Computed values

At the r²SCAN+rVV10 level, C₁₂H₁₀Cl₃NO₃S (P2₁/m, #11) shows a formation enthalpy of -0.28 eV/atom. According to r2SCAN meta-GGA, HfTiZn₂In (Amm2, #38) has a formation enthalpy of -0.26 eV/atom. According to r2SCAN meta-GGA, Hf₃PtN (Cmcm, #63) has a formation enthalpy of -1.37 eV/atom. At the r2SCAN meta-GGA level, Cd₂AuPuO₆ (C2/m, #12) shows a formation enthalpy of -1.64 eV/atom.